At the r²SCAN+U level, BaCrP₂O₇ (space group P1̄, #2) shows a mean atoms-in-molecules (AIM) basin volume for Ba of 23.7 Å³, a mean atoms-in-molecules (AIM) basin volume for Cr of 11.6 Å³, a mean atoms-in-molecules (AIM) basin volume for P of 2.8 Å³ and a mean atoms-in-molecules (AIM) basin volume for O of 14.9 Å³. At the r²SCAN+rVV10 level, Mn₃Cr₂Te₈ (space group P3̄m1, #164) shows a mean atoms-in-molecules (AIM) basin volume for Mn of 12.7 Å³, a mean atoms-in-molecules (AIM) basin volume for Cr of 12.2 Å³ and a mean atoms-in-molecules (AIM) basin volume for Te of 34.6 Å³. According to r²SCAN, Cs₂AgPdO₄ (space group Amm2, #38) has a mean atoms-in-molecules (AIM) basin volume for Cs of 36.9 Å³, a mean atoms-in-molecules (AIM) basin volume for Ag of 19.2 Å³, a mean atoms-in-molecules (AIM) basin volume for Pd of 20.9 Å³ and a mean atoms-in-molecules (AIM) basin volume for O of 16.3 Å³. According to r²SCAN, DyMnB₄ (space group Pbam, #55) has a mean atoms-in-molecules (AIM) basin volume for Dy of 13.3 Å³, a mean atoms-in-molecules (AIM) basin volume for Mn of 9.6 Å³ and a mean atoms-in-molecules (AIM) basin volume for B of 8.8 Å³. According to r²SCAN, YMgB₁₄ (space group Imma, #74) has a mean atoms-in-molecules (AIM) basin volume for Y of 13.8 Å³, a mean atoms-in-molecules (AIM) basin volume for Mg of 4.4 Å³ and a mean atoms-in-molecules (AIM) basin volume for B of 8.0 Å³. At the r²SCAN level, Ca₃USc₂P₆ (space group C2/m, #12) shows a mean atoms-in-molecules (AIM) basin volume for Ca of 13.6 Å³, a mean atoms-in-molecules (AIM) basin volume for U of 18.8 Å³, a mean atoms-in-molecules (AIM) basin volume for Sc of 11.0 Å³ and a mean atoms-in-molecules (AIM) basin volume for P of 30.4 Å³. According to r²SCAN, Cs₂Rb₃IO₆ (space group C2/m, #12) has a mean atoms-in-molecules (AIM) basin volume for Cs of 33.4 Å³, a mean atoms-in-molecules (AIM) basin volume for Rb of 25.5 Å³, a mean atoms-in-molecules (AIM) basin volume for I of 8.9 Å³ and a mean atoms-in-molecules (AIM) basin volume for O of 15.9 Å³. At the r²SCAN level, Pd₉CuAl₂ (space group P4/mmm, #123) shows a mean atoms-in-molecules (AIM) basin volume for Pd of 16.4 Å³, a mean atoms-in-molecules (AIM) basin volume for Cu of 11.4 Å³ and a mean atoms-in-molecules (AIM) basin volume for Al of 7.0 Å³. At the r²SCAN level, Ca₂Pd₆Sb₃ (space group P6̄2m, #189) shows a mean atoms-in-molecules (AIM) basin volume for Ca of 14.2 Å³, a mean atoms-in-molecules (AIM) basin volume for Pd of 21.2 Å³ and a mean atoms-in-molecules (AIM) basin volume for Sb of 24.9 Å³. At the r²SCAN level, CuAuSi₂ (space group P2/m, #10) shows a mean atoms-in-molecules (AIM) basin volume for Cu of 13.5 Å³, a mean atoms-in-molecules (AIM) basin volume for Au of 24.1 Å³ and a mean atoms-in-molecules (AIM) basin volume for Si of 15.6 Å³. At the r²SCAN level, FeRhIr2 (space group I4/mmm) shows a mean atoms-in-molecules (AIM) basin volume for Fe of 9.3 Å³, a mean atoms-in-molecules (AIM) basin volume for Rh of 13.6 Å³ and a mean atoms-in-molecules (AIM) basin volume for Ir of 15.9 Å³. According to r²SCAN, BaRh₅P₂ (space group Immm, #71) has a mean atoms-in-molecules (AIM) basin volume for Ba of 22.1 Å³, a mean atoms-in-molecules (AIM) basin volume for Rh of 16.6 Å³ and a mean atoms-in-molecules (AIM) basin volume for P of 13.1 Å³.